Calculated properties

Formula & Space group & Case & Method & Remark & Result \\
\hline
orthorhombic Ru$_5$VTa$_2$ & Pbam, #55 & (100) slab, 13.3 Å thin film & HSE06 hybrid DFT & - & calculated bandgap energy 0.00 eV \\
tetragonal ordered Cs$_{1.5}$K$_{0.5}$TeCl$_4$I$_2$ & P-4m2, #115 & - & r2SCAN meta-GGA & - & ΔH$_f$ -1.34 eV/atom \\
monoclinic Al$_2$Se$_5$ & C2/m, #12 & free-standing 2D crystal, 4L & DFT-LDA & - & reciprocal of the direction-averaged inverse hole effective mass 0.639 m_0 \\
monoclinic HgCu$_2$GeS$_2$Se$_2$ & C2, #5 & Bi-for-Se substitution (BiSe), 1/8 substitution & MACE-MPA-0 (machine-learned potential) & - & substitution energy E$_{sub}$ 1.21 eV \\
tetragonal AlCoGe & P4/nmm, #129 & (100) slab, 7.8 Å thin film & PBEsol+DMFT & - & max. long-lived d moment (PM state) 0.193 μ_B; maximum instantaneous local moment of a d shell 1.359 μ_B; ratio of the quasiparticle effective mass to the band mass 1.279 \\
tetragonal CuRuCaSi$_2$ & I-4m2, #119 & (100) slab, 8.0 Å thin film & HSE06 hybrid DFT & doubtful: it includes the strain energy of another functional's geometry & surface energy σ 1.46 J/m2 \\
La4PdPSeS & P2/m & - & MS1 & - & near-Fermi-level density of states (DOS, window half-width ≈ 0.4 eV) 0.653 states/eV per atom; excess enthalpy over a mechanical mixture of P2/m La$_4$PdPS$_2$ and P2/m La$_4$PdPSe$_2$ 3.134 meV/atom \\
RhPdZnGa & P4mm & (110) surface, 6.4 Å film & HSE06 hybrid DFT & - & near-Fermi-level density of states (DOS, window half-width ≈ 0.2 eV) 0.256 states/eV per atom \\
rhombohedral Zr$_3$O & R-3c, #167 & Pb-for-Zr substitution (PbZr), 1/24 substitution & r2SCAN meta-GGA & - & length of lattice vector a 5.658 angstrom; unit-cell parameter c 15.60 angstrom; average distance from the dopant site to its 2 nearest neighbors 2.717 angstrom; per-atom volume change ΔV/V$_0$ 0.636 % \\
monoclinic Sn$_3$O$_4$ (tritin tetroxide) & P2$_1$/c, #14 & Ir-for-Sn substitution (IrSn) (6-fold site), 1/12 substitution & DFT-LDA & - & net spin magnetisation per cell 1 μ_B; largest local spin magnetic moment μ$_{spin}$ 0.590 μ_B \\
tetragonal AgLi$_2$NaI$_4$ & I-42m, #121 & (100) slab, 9.9 Å thin film & GGA-PBEsol & - & surface energy σ 0.30 J/m2 \\
tetragonal CuPt$_3$ & P4/mmm, #123 & (110) slab, 9.7 Å thin film & HSE06 hybrid DFT & - & near-Fermi-level density of states (DOS, window half-width ≈ 0.2 eV) 0.745 states/eV per atom \\
orthorhombic PtScGe & Pnma, #62 & (001) slab, 11.1 Å thin film & GGA-PBEsol & doubtful & near-Fermi-level density of states (DOS, window half-width ≈ 0.2 eV) 0.512 states/eV per atom \\
orthorhombic In$_2$IrO$_6$ & Pnnm, #58 & (001) slab, 17.4 Å thin film & GGA-PBEsol & - & surface energy σ 1.33 J/m2 \\
CoAsTe & P213 & (001) surface, 14.8 Å film & HSE06 hybrid DFT & - & calculated bandgap energy 1.01 eV \\
tetragonal AlIr$_2$NbCa & I-4m2, #119 & - & GGA-PBEsol & - & cell volume per atom 18.9 Å^3/atom \\